| compound | symmetry | theory | result | lab value |
|---|---|---|---|---|
| Cu1 P2 Si1 | I-42d | DFT (r2SCAN) | volumetric mass density 3.60 g/cm³; ΔE vs. competing phases 68 meV/atom; cohesive energy 4.01 eV per atom; total density of states (TDOS) at EF 0.59 per eV per atom | - |
| Be16 Mg7 N15 | P-1 | SCAN | volumetric mass density 3.04 g/cm³ | - |
| Be1 Lu2 S4 | Pnma | DFT (r2SCAN) | volumetric mass density 5.39 g/cm³; ΔE vs. competing phases 25 meV/atom; cohesive energy 5.45 eV per atom | - |
| SrRu2O6 | P-31m | DFT (r2SCAN) | volumetric mass density 5.17 g/cm³; ΔE vs. competing phases -48 meV/atom; cohesive energy 5.16 eV per atom | - |
| Cu1 O56 P16 Tl31 | P3 | DFT (r2SCAN) | volumetric mass density 7.37 g/cm³; ΔE vs. competing phases 17 meV/atom; cohesive energy 4.48 eV per atom | - |
| In1 Li3 O3 | R-3 | r2SCAN+rVV10 | volumetric mass density 4.38 g/cm³; ΔE vs. competing phases 22 meV/atom; cohesive energy 4.27 eV per atom | In1 Li3 O3 (P-3c1): density 4.4 g/cm³ (single crystal, X-ray density, X-ray diffraction) |
| Cs3SiF7 | P4/mbm | r2SCAN+rVV10 | volumetric mass density 4.58 g/cm³; ΔE vs. competing phases -16 meV/atom; cohesive energy 4.60 eV per atom | - |
| Ir2Si | R-3m | DFT (r2SCAN) | volumetric mass density 15.45 g/cm³; ΔE vs. competing phases 376 meV/atom; cohesive energy 6.50 eV per atom; total density of states (TDOS) at EF 0.82 per eV per atom | Ir2Si (Pnma): density 17.066 g/cm³ (X-ray) |
| OI-TiO2 | - | DFT (r2SCAN) | volumetric mass density 4.78 g/cm³; ΔE vs. competing phases 87 meV/atom; cohesive energy 6.69 eV per atom | density 4.14 g/cm³ (brookite, printed as specific gravity); TiO2 (tetragonal): cohesive energy 1905 kJ/mol (atomization energy at 0 K) |
| Pt6 Sn1 Ti1 | P4/mmm | DFT (r2SCAN) | volumetric mass density 17.68 g/cm³; ΔE vs. competing phases -3 meV/atom; cohesive energy 5.92 eV per atom; total density of states (TDOS) at EF 0.30 per eV per atom | - |
| K3 Po1 Sc3 Se5 | Cm | DFT (r2SCAN) | volumetric mass density 4.30 g/cm³; ΔE vs. competing phases 20 meV/atom; cohesive energy 4.21 eV per atom | - |
| Ac2Pd2O7 | Fd-3m | DFT (r2SCAN) | volumetric mass density 8.38 g/cm³; ΔE vs. competing phases 82 meV/atom; cohesive energy 5.11 eV per atom | - |
| Ba1 H1 K1 O1 | P4/nmm | DFT (r2SCAN) | volumetric mass density 3.73 g/cm³; ΔE vs. competing phases 19 meV/atom; cohesive energy 3.52 eV per atom | - |
| In1 O6 Ta1 Tl1 W1 | Imma | DFT (r2SCAN) | volumetric mass density 8.78 g/cm³; ΔE vs. competing phases 76 meV/atom; cohesive energy 5.88 eV per atom; total density of states (TDOS) at EF 0.23 per eV per atom | - |
| Mo4 N15 Ti12 | P-3m1 | DFT (r2SCAN) | volumetric mass density 6.38 g/cm³; ΔE vs. competing phases 64 meV/atom; cohesive energy 6.40 eV per atom; total density of states (TDOS) at EF 0.46 per eV per atom | - |
| Mg3 O7 Ti2 | P-1 | DFT (r2SCAN) | volumetric mass density 3.48 g/cm³; ΔE vs. competing phases 65 meV/atom; cohesive energy 6.00 eV per atom | - |
| La1 Li1 Ni1 | Pnma | DFT (r2SCAN) | volumetric mass density 5.52 g/cm³; cohesive energy 3.50 eV per atom; total density of states (TDOS) at EF 0.61 per eV per atom | - |
| Sc2Si9C9O4 | P3m1 | r2SCAN+rVV10 | volumetric mass density 3.38 g/cm³; ΔE vs. competing phases 74 meV/atom; cohesive energy 6.69 eV per atom | - |
| Pb2 Ra1 Se2 Te1 | P-3m1 | DFT (r2SCAN) | volumetric mass density 7.39 g/cm³; ΔE vs. competing phases 26 meV/atom; cohesive energy 3.52 eV per atom | - |
| Al2 Zn1 Zr1 | P4/mmm | DFT (r2SCAN) | volumetric mass density 5.23 g/cm³; cohesive energy 4.10 eV per atom; total density of states (TDOS) at EF 0.234 per eV per atom | - |
| Mn3 P1 | I-4 | DFT (r2SCAN) | volumetric mass density 6.20 g/cm³; ΔE vs. competing phases 24 meV/atom; cohesive energy 3.66 eV per atom; total density of states (TDOS) at EF 0.60 per eV per atom | density 6.7 g/cm³ |
| C4 Hf7 N5 Ta2 | Fm-3m | DFT (r2SCAN) | volumetric mass density 13.62 g/cm³; cohesive energy 7.85 eV per atom; total density of states (TDOS) at EF 0.22 per eV per atom | - |
| B5 S3 Se2 | R-3m | r2SCAN+rVV10 | volumetric mass density 3.47 g/cm³; ΔE vs. competing phases 37 meV/atom; cohesive energy 4.97 eV per atom | - |
| Na1 O6 U1 V1 | P21/c | DFT (r2SCAN) | volumetric mass density 5.21 g/cm³; ΔE vs. competing phases -10 meV/atom; cohesive energy 5.99 eV per atom | - |